First-principles data

HfTiGe in P4/nmm by r²SCAN → volume per atom 18.3 Å³ per atom
Mo₈W₂NbTa in P1̄, under biaxial strain of -1.2% in the (100) plane by HSE06 → volume per atom 15.6 Å³ per atom